Simulation summary

Ag2NdGe2 (#139) by r²SCAN → L* value 74, redness (a*) -1, b* 0.00, chroma in the CIE L*a*b* colour space 1
Sn4GaIn (#71) by r²SCAN → indium 5s density of states at the Fermi energy per eV per indium atom 0.12, indium 5p density of states at the Fermi energy per eV per indium atom 0.25, gallium 4s density of states at the Fermi energy per eV per gallium atom 0.091, gallium 4p density of states at the Fermi energy per eV per gallium atom 0.31, tin 5s density of states at the Fermi energy per eV per tin atom 0.076, tin 5p density of states at the Fermi energy per eV per tin atom 0.36
V4Y3SmO16 (#21) by HSE (remark: 4f levels left out) → computed bandgap energy 4.49 eV
NiY2Te (#160) by r2SCAN+rVV10 → N(E_F) 0.32 per eV per atom